Calculated properties

* ZnCd₅Te₆ (space group I222), Se_Te center (next to 3 Cd and 1 Zn), 1 in 12: DFT-PBEsol unit-cell edge length a 4.505 Å, b-axis length 7.650 Å, c-axis length 20.19 Å, average distance from the dopant site to its 4 nearest neighbors 2.652 Å, per-atom volume change ΔV/V0 -1.546 %